Calculated properties

Formula  Space group  Theory  Density of states within about 0.2 eV of the Fermi level [states/eV per atom]
C54 TiGe2  Fddd  BLYP  0.355